Calculated properties

| Compound | Space group | Case | Theory | Compression modulus [GPa] |
|---|---|---|---|---|
| HfCo3B | Pm-3m | - | PBEsol | 238 |
| CuPtYLa | Amm2, orthorhombic | - | PBEsol | 81 |
| Zr2Mg3Cs2S8 | P-1, triclinic | - | PBEsol | 24 |
| Cu3Ca | R-3m, rhombohedral | - | PBEsol | 65 |
| WNb3C3 | R3m | - | PBEsol | 295 |
| ordered SrInAlTe2.5Se1.5 | P1, triclinic | - | PET-MAD-S 1.6 (machine-learned potential) | 26 |
| LuAt3 | Cmcm, orthorhombic | - | PET-MAD-S 1.6+D3(BJ) (machine-learned potential) | 17 |
| NiTaSi | F-43m, cubic | - | PBEsol | 203 |
| TiZnN2 | I-42d, tetragonal | - | PBEsol | 172 |
| MgNiCo2N | P4/mmm, tetragonal | - | PET-OMat-S (machine-learned potential) | 155 |
| Ga2V3TaC2 | P3m1, trigonal | - | PBEsol | 193 |
| AgBTe2 | I-42d | - | SevenNet-l3i5 (machine-learned potential) | 41 |
| ZnAuPdSc | F-43m, cubic | - | HSE06 | 121 |
| ordered In0.5Al0.5S | Cm, monoclinic | - | LDA | 31 |
| AlScB4 | P6/mmm, hexagonal | 1 + 1 superlattice | PBEsol | 200 |
| LaPd4In2 | I4/mmm | - | PBEsol | 124 |
| CdSb2 | I4122, tetragonal | - | SG4 | 37 |
| CaPdF6 | Fm-3m | - | PBEsol | 61 |
| Sc6Mg2O | Fm-3m, cubic | - | HSEsol | 68 |
| CaLaPdCu | F-43m | - | LDA | 71 |
| RbLi2F3 | I4/mmm | - | PBEsol | 49 |
| TiAgLiMgSe4 | I-4, tetragonal | - | PBEsol | 42 |
| Ag2BeGeS4 | I-4, tetragonal | - | PET-MAD-S 1.6 (machine-learned potential) | 64 |
| Al6Cu2NbTi3 | R3m, rhombohedral | - | PET-OMat-S (machine-learned potential) | 123 |
| TiW2Ta2 | I4mm, tetragonal | - | PBEsol | 217 |
| Sn2RuCo3Mn2 | Fmmm, orthorhombic | - | PBEsol | 194 |
| In3TeSeS | P3m1, trigonal | - | PBEsol | 53 |
| Zn3Zr2TiN6 | C2/m | - | PBEsol | 136 |
| As4Se4IBr3 | Cm | - | MACE-MPA-0+D3(BJ) (machine-learned potential) | 23 |
| SnLi2Cs2O4 | C2/m, monoclinic | - | SevenNet-l3i5+D3(BJ) (machine-learned potential) | 65 |
| BiAgSCl2 | Cmcm, orthorhombic | - | PBEsol | 48 |
| YScZnAg | P4mm | - | PET-MAD-S 1.6 (machine-learned potential) | 71 |